Crystal, Symmetry, Case, Theory, ρ(300 K) [μΩ·cm]
BaZn2Ge2, I4/mmm, -, DFT (PBEsol), 39
Zr3Au, Pm-3n, on the lattice of Ti3Au, DFT (PBEsol), 26
Au5SbSi, P4/mmm, -, DFT (PBEsol), 20
ordered Sr1.5Ca0.5Li, P4/mmm, -, DFT (PBEsol), 20
HfN4Ta2Zr, Pmm2, -, DFT (PBEsol), 22
C3Nb2Ti2, I4/mmm, -, r2SCAN meta-GGA, 32
AsPd2SiSr, I4mm, -, r2SCAN meta-GGA, 27
TiZn3, P63/mmc, -, DFT (PBEsol), 32